Compound & System & Theory & Remark & Result \\
\hline
amorphous oxide of In and Zn in the atomic ratio 1:5 & Zn atom (bonded to 3 O; to 4 O without the defect; 3.05 Å from the defect) at interstitial H (charge -1; as a hydroxyl; nearest metals Zn at 2.4 Å, Zn at 2.4 Å, Zn at 2.4 Å, Zn at 2.6 Å and Zn at 2.7 Å) & HSE06 on r²SCAN geometries & such values missed their lab check; a learned potential made the glass; metals trap two of the electrons, and in HSE06 such forms are almost never as stable as charge +1; includes a lasting rearrangement of the glass & ⁶⁷Zn C_Q -18.4 MHz \\
amorphous oxide of Ga and Zn in the atomic ratio 5:1 & Zn atom (bonded to 4 O; 2.71 Å from the defect) at an O vacancy holding two H (charge 0; as two H on metals; the missing O was bonded to 3 Ga; nearest metals Ga at 1.7 Å, Ga at 1.9 Å, Ga at 2.1 Å, Zn at 2.9 Å and Ga at 3.0 Å) & LAK on r²SCAN geometries & such values missed their lab check; a learned potential made the glass & ⁶⁷Zn C_Q -14.6 MHz \\
amorphous oxide of Ga and Zn in the atomic ratio 1:1 & Zn atom (bonded to 4 O at 1.91 to 2.11 Å), defect-free, quenched sample 4 & r2SCAN meta-GGA & such values missed their lab check; a learned potential made the glass & ⁶⁷Zn C_Q -31.0 MHz; EFG tensor asymmetry 0.39 \\
amorphous oxide of In and Zn in the atomic ratio 1:3 & Zn atom (bonded to 4 O; 2.71 Å from the defect) at interstitial H (charge -1; as H on metal; nearest metals Zn at 1.5 Å, Zn at 1.8 Å, Zn at 2.1 Å, Zn at 2.7 Å and Zn at 3.1 Å) & HSE06 on r²SCAN geometries & such values missed their lab check; a learned potential made the glass; usually not the lowest form at this charge & ⁶⁷Zn C_Q -15.7 MHz \\
In-Ga-Zn oxide (amorphous, 1:1:4 metal atomic ratio) & Zn atom (bonded to 5 O at 1.91 to 2.46 Å), defect-free, quenched sample 6 & HSE06 on r²SCAN geometries & such values missed their lab check; a learned potential made the glass & ⁶⁷Zn C_Q 21.3 MHz \\
amorphous In-Ga-Zn oxide (In:Ga:Zn = 5:1:3) & Zn atom (bonded to 4 O; to 5 O without the defect; 2.23 Å from the defect) at an O vacancy holding two H (charge +2; as one H on metal and a hydroxyl; the missing O was bonded to 2 In, 1 Ga and 1 Zn; nearest metals In at 2.2 Å, Zn at 2.2 Å, In at 2.3 Å, Ga at 2.3 Å and In at 3.4 Å) & HSE06 on r²SCAN geometries & such values missed their lab check; a learned potential made the glass & ⁶⁷Zn C_Q 41.3 MHz \\
amorphous oxide of In and Zn in the atomic ratio 1:2 & Zn atom (bonded to 4 O at 1.90 to 2.05 Å), defect-free, quenched sample 6 & HSE06 on r²SCAN geometries & such values missed their lab check; a learned potential made the glass & ⁶⁷Zn C_Q -21.0 MHz \\
In-Ga-Zn oxide (amorphous, 1:2:1 metal atomic ratio) & Zn atom (bonded to 3 O; 3.60 Å from the defect) at interstitial H (charge -1; as a hydroxyl; nearest metals Zn at 2.5 Å, Zn at 2.5 Å, Ga at 2.6 Å, Ga at 2.6 Å and Ga at 2.9 Å) & r2SCAN meta-GGA & such values missed their lab check; a learned potential made the glass; metals trap two of the electrons, and in HSE06 such forms are almost never as stable as charge +1; includes a lasting rearrangement of the glass & ⁶⁷Zn C_Q 51.5 MHz; EFG tensor asymmetry 0.35 \\
amorphous In-Zn oxide (In:Zn = 2:1) & Zn atom (bonded to 5 O; 3.85 Å from the defect) at interstitial H (charge +1; as a hydroxyl; nearest metals Zn at 2.4 Å, In at 2.6 Å, In at 2.8 Å, In at 2.8 Å and In at 3.4 Å) & HSE06 on r²SCAN geometries & such values missed their lab check; a learned potential made the glass; includes a lasting rearrangement of the glass & ⁶⁷Zn C_Q -16.1 MHz \\
amorphous oxide of In and Zn in the atomic ratio 1:1 & Zn atom (bonded to 5 O; 3.95 Å from the defect) at interstitial H (charge -1; as a hydroxyl; nearest metals Zn at 2.5 Å, Zn at 2.7 Å, In at 2.8 Å, In at 2.8 Å and In at 3.0 Å) & LAK on r²SCAN geometries & such values missed their lab check; a learned potential made the glass; it may ionize in a larger cell; metals trap two of the electrons, and in HSE06 such forms are almost never as stable as charge +1 & ⁶⁷Zn C_Q -20.0 MHz \\
amorphous In-Ga-Zn oxide (In:Ga:Zn = 2:3:1) & Zn atom (bonded to 4 O; 3.22 Å from the defect) at an O vacancy (charge 0; the missing O was bonded to 2 Ga and 1 Zn; nearest metals Ga at 1.5 Å, Zn at 1.8 Å, In at 2.5 Å, Ga at 3.0 Å and Zn at 3.2 Å) & HSE06 on r²SCAN geometries & such values missed their lab check; a learned potential made the glass & ⁶⁷Zn C_Q -30.9 MHz \\
amorphous Ga-Zn oxide (Ga:Zn = 1:5) & Zn atom (bonded to 4 O at 1.94 to 2.05 Å), defect-free, quenched sample 3 & r2SCAN meta-GGA & such values missed their lab check; a learned potential made the glass & ⁶⁷Zn C_Q -14.3 MHz; EFG tensor asymmetry 0.75 \\
In-Ga-Zn oxide (amorphous, 2:1:3 metal atomic ratio) & Zn atom (bonded to 4 O; 2.24 Å from the defect) at two interstitial H from a split H2 (charge 0; as one H on metal and a hydroxyl; the metals nearest to either H are Zn at 1.7 Å, Zn at 1.8 Å, Zn at 2.2 Å, In at 2.6 Å and In at 2.8 Å) & r2SCAN meta-GGA & such values missed their lab check; a learned potential made the glass & ⁶⁷Zn C_Q 15.2 MHz; EFG tensor asymmetry 0.42 \\
In-Ga-Zn oxide (amorphous, 2:1:2 metal atomic ratio) & Zn atom (bonded to 4 O; 3.50 Å from the defect) at interstitial H (charge -1; as H on metal; nearest metals Zn at 1.7 Å, Zn at 1.7 Å, In at 3.2 Å, In at 3.2 Å and Zn at 3.5 Å) & LAK on r²SCAN geometries & such values missed their lab check; a learned potential made the glass; usually not the lowest form at this charge & ⁶⁷Zn C_Q 21.5 MHz \\
amorphous oxide of Ga and Zn in the atomic ratio 1:2 & Zn atom (bonded to 4 O; 3.28 Å from the defect) at interstitial H (charge -1; as H on metal; nearest metals Zn at 1.7 Å, Zn at 1.8 Å, Zn at 2.7 Å, Zn at 3.0 Å and Zn at 3.3 Å) & r2SCAN meta-GGA & such values missed their lab check; a learned potential made the glass; usually not the lowest form at this charge; includes a lasting rearrangement of the glass & ⁶⁷Zn C_Q 13.0 MHz; EFG tensor asymmetry 0.87 \\
In-Ga-Zn oxide (amorphous, 1:3:6 metal atomic ratio) & Zn atom (bonded to 3 O and 1 H; to 3 O without the defect; 1.79 Å from the defect) at an O vacancy with one H 2.9 Å away (charge -1; as H on metal; the missing O was bonded to 1 Ga and 3 Zn; the metals nearest to the vacant site are Zn at 1.7 Å, Ga at 1.7 Å, Zn at 1.7 Å, Zn at 2.6 Å and Zn at 2.9 Å) & r2SCAN meta-GGA & such values missed their lab check; a learned potential made the glass; metals trap two of the electrons, and in HSE06 such forms are almost never as stable as charge +1 & ⁶⁷Zn C_Q -31.3 MHz; EFG tensor asymmetry 0.25 \\